First-principles data

| Formula | Symmetry | System | Functional | Remark | Result | experiment |
|---|---|---|---|---|---|---|
| O3 Sn1 Zn1 | #12 | (001) surface plane, film 12.0 angstroms in thickness | DFT-PBE | - | calculated band gap 1.46 eV | O3 Sn1 Zn1 (phase not stated): band gap = 3.5 eV (1e+20 carriers per cm³) |
| PdAs2 | Pa-3 | (001) surface, 6.0 Å film | DFT-PBEsol | doubtful: the gap is so narrow that the bands may be crossed or inverted | calculated smallest direct gap 0.285 eV | - |
| HfMoN2 | P-6m2 | (11-20) surface, 8.8 Å film | PET-OMat-S (machine-learned potential) | - | surface energy 1.82 J/m2 | - |
| Br3 Cs2 I3 Mg2 | #187 | Cu-for-Mg substitution, on 1 of 6 sublattice sites | DFT (LDA) | doubtful: it includes the strain energy of another functional's geometry | substitution energy 3.80 eV | - |